Computed values

PtIrSi₂ (P2₁/m, #11), In on the Si site (6-fold site), 1/16 substitution by DFT-PBEsol → density of states within about 0.4 eV of the Fermi level 0.176 states/eV per atom
In₃Li (Pm3̄m, #221), Ga on the In site, 1/24 substitution by DFT-PBEsol → density of states within about 0.4 eV of the Fermi level 0.355 states/eV per atom
WVTaN₃ (P6̄, #174), Nb on the Ta site, 16.7% Nb-doped by revTPSS → density of states within about 0.4 eV of the Fermi level 0.561 states/eV per atom
PtSrAs (P6₃/mmc, #194) by DFT (LDA) → density of states within about 0.4 eV of the Fermi level 0.557 states/eV per atom
WC-type NbN, Ta on the Nb site, 25% Ta-doped by DFT-PBE → density of states within about 0.4 eV of the Fermi level 0.110 states/eV per atom
SnTiSSe₃ (Pm, #6), As on the Se site (site 1 of 3), 16.7% As-doped by rev-vdW-DF2 → density of states within about 0.4 eV of the Fermi level 0.285 states/eV per atom
(112̄0) 9R Li surface (R3̄m, #166), 4.6 Å thick layer by DFT (r2SCAN) → density of states within about 0.4 eV of the Fermi level 0.489 states/eV per atom
TaWSe4 (P-6m2), S substituting for Se (next to 3 W), 1 in 16 by vdW-DF2 → density of states within about 0.4 eV of the Fermi level 0.369 states/eV per atom
ordered Ta₀.₂₅Nb₀.₇₅N (P6̄m2, #187) by DFT (LDA) → density of states within about 0.4 eV of the Fermi level 0.119 states/eV per atom
PbAg₂GeS₄ (Aem2, #39) by DFT (r2SCAN) → density of states within about 0.4 eV of the Fermi level 0.100 states/eV per atom
A15 Nb3Ga (Pm-3n), Si substituting for Ga, 1 in 8 by DFT-PBE → density of states within about 0.4 eV of the Fermi level 1.239 states/eV per atom
bcc Cr by DFT-PBE → density of states within about 0.4 eV of the Fermi level 0.770 states/eV per atom
TeS3 (Im-3m), P substituting for Te, 1 in 8 by DFT (LDA) → density of states within about 0.4 eV of the Fermi level 0.524 states/eV per atom
TiNbAlC (P-6m2) by DFT-PBE → density of states within about 0.4 eV of the Fermi level 0.358 states/eV per atom
CoCuAl (F-43m) by DFT-PBEsol → density of states within about 0.4 eV of the Fermi level 1.084 states/eV per atom, largest spin moment on one atom 0.001 μB
MnV₂ (P3̄m1, #164) by DFT (LDA) → density of states within about 0.4 eV of the Fermi level 0.837 states/eV per atom
C15 Bi₂K by SCAN (remark: doubtful: the k-mesh, or the interpolation on it, may be too coarse) → density of states within about 0.4 eV of the Fermi level 0.268 states/eV per atom
In (Fm3̄m, #225) by DFT (r2SCAN) → density of states within about 0.4 eV of the Fermi level 0.423 states/eV per atom
TaTiSi₂ (P6̄m2, #187) by optB88-vdW → density of states within about 0.4 eV of the Fermi level 0.504 states/eV per atom
Nb₂PbSrO₆ (P4/mmm, #123) by DFT-PBE → density of states within about 0.4 eV of the Fermi level 0.330 states/eV per atom
HfTi3Si2Ge2 (Pm), Ta substituting for Ti (site 3 of 3), 16.7% Ta by revTPSS (remark: doubtful: the average over energy may be far from the value at the Fermi level itself, and can even change the other way) → density of states within about 0.4 eV of the Fermi level 0.467 states/eV per atom
Ti3Nb2N5 (C2/m), O substituting for N (site 3 of 3), 1 in 15 by DFT-PBEsol → density of states within about 0.4 eV of the Fermi level 0.420 states/eV per atom
Ge₆SiC₃ (Cm, #8) by GFN1-xTB (tight binding) → density of states within about 0.4 eV of the Fermi level 0.037 states/eV per atom, energy of mixing from Ge3Si2 and Ge3C2 in the Cm structure -15.01 meV/atom
B2 AlCo (Pm3̄m, #221) by DFT-PBEsol → density of states within about 0.4 eV of the Fermi level 0.423 states/eV per atom, shear modulus (Hill average) 124.2 GPa, Young's modulus (Hill average) 307.0 GPa, elastic constant C11 316.2 GPa, elastic constant C12 133.1 GPa, elastic constant C44 152.3 GPa [experiment: Young's modulus 294 GPa (B2)]